- tetragonal F in I4/m, #87: TASK computed smallest direct gap 4.616 eV
- monoclinic Sr$_{2}$ZrNbO$_{6}$ in Pm, #6, on the lattice of Sr2ZrTiO6: r2SCAN lowest optical phonon at the zone centre (negative if imaginary) 65.38 cm⁻¹
- cubic Mn$_{3}$Pb in Fm$\bar{3}$m, #225, on the lattice of Mn3Ge: HSE06 density of states within about 0.2 eV of the Fermi level 0.527 states/eV per atom, spin polarisation near the Fermi level -61.45 %, largest spin moment on one atom 4.227 μB
- orthorhombic Sn$_{2}$Si$_{5}$C in Cmm2, #35: MS2 (remark: doubtful: it includes the strain energy of another functional's geometry) formation energy 0.39 eV per atom
- orthorhombic SrMgPdSnGe in C222$_{1}$, #20: HISS volume 22.9 Å³ per atom
- rhombohedral ordered In$_{0.2}$Ga$_{0.6}$Al$_{0.2}$N in R3m, #160: PBEsol (remark: doubtful) static dielectric constant 11.1
- tetragonal AlMo$_{7}$ in P4/mmm, #123: r2SCAN (remark: without LO-TO splitting) highest zone-center phonon frequency 325 cm⁻¹
- Sc2Ag3 in I4/mmm: r2SCAN computed band gap 0.00 eV
- trigonal ordered Hf$_{1.5}$Zr$_{0.5}$CS in P3m1, #156: HSE06 density of states within about 0.2 eV of the Fermi level 0.163 states/eV per atom
- trigonal Na$_{2}$ZrF$_{6}$ in P$\bar{3}$1m, #162: r2SCAN mean electronic relative permittivity 2.033, long-wavelength refractive index (mean over directions) 1.426, birefringence (extraordinary less ordinary index) 0.005
- cubic RhSn$_{2}$ in Fm$\bar{3}$m, #225, +1% biaxial strain in the (001) plane: N12 (remark: without LO-TO splitting) highest zone-center phonon frequency 161 cm⁻¹
- B1 ScSe, +1% biaxial strain in the (001) plane: PBEsol (remark: without LO-TO splitting) highest zone-center phonon frequency 251 cm⁻¹